Calculated properties

Fe substituting for Ti in Ba2TiSnO6 (Pmm2) (1 in 4) was studied in DFT-PBE, where its a-axis length equals 4.153 Å, its unit-cell parameter b equals 8.102 Å, its c equals 4.156 Å, its average distance from the dopant site to its 5 nearest neighbors equals 1.965 Å and its lattice volume change on a per-atom basis equals 0.296 %.

Within DFT-PBE, Y3TlZnP4 (P-43m) is found to have an a-axis length of 6.486 Å.

CsReN2F2 (C2/c) was studied in DFT-PBEsol, where its a-axis length equals 9.231 Å, its unit-cell parameter b equals 7.979 Å, its c equals 6.511 Å, its mass density equals 5.687 g/cm^3, its mean distance to the closest neighbouring atom equals 2.013 Å and its interaxial angle β in the conventional cell equals 110.3 °.

Within PBE+D3(BJ), a Br_S center (site 1 of 4) in ordered W0.25Mo0.75S2 (P-6m2) (4.17% Br) is found to have an a-axis length of 3.151 Å, a c of 24.31 Å, an average distance from the dopant site to its 3 nearest neighbors of 2.632 Å and a lattice volume change on a per-atom basis of 0.733 %.

Within DFT-PBEsol, Cu4OS (P-43m) is found to have an a-axis length of 4.540 Å, a mass density of 5.365 g/cm^3, a mean distance to the closest neighbouring atom of 1.880 Å and an average nearest-neighbor distance around S (CN = 4) of 2.095 Å.

Within DFT-PBE, a Nb_Zr center (site 2 of 4) in Zr8C3N5 (Cmm2) (12.5% Nb) is found to have an a-axis length of 6.526 Å, a unit-cell parameter b of 9.228 Å, a c of 6.527 Å, an average distance from the dopant site to its 6 nearest neighbors of 2.292 Å and a lattice volume change on a per-atom basis of -1.569 %.

Within DFT-PBEsol, strontiofluorite (strontium fluoride) is found to have an a-axis length of 5.758 Å, a mass density of 4.371 g/cm^3, a mean distance to the closest neighbouring atom of 2.493 Å and a separation of the closest pair of atoms of 2.493 Å. In the lab, SrF2 (Fm-3m) shows a = 5.802 Å (fluorite, powder, raw material, X-ray diffraction) and a density of 4.277 g/cm³ (fluorite, 298 K, X-ray).

Within DFT-PBE, a Bi_As center in Cu2Sb-type dimanganese arsenide (1 in 8) is found to have an a-axis length of 3.662 Å, a c of 6.362 Å, an average distance from the dopant site to its 9 nearest neighbors of 2.743 Å and a lattice volume change on a per-atom basis of 3.620 %.